DFT results

Formula	Space group	Functional	Result
GeSb4STe6	#164	r2SCAN+rVV10	lattice parameter along the a axis 4.218 Å; cell parameter along the c axis 23.73 Å; ρ 6.162 g cm⁻³; mean NN distance 2.965 Å
BaSiSe3	#12	LDA	calculated energy band gap 2.07 eV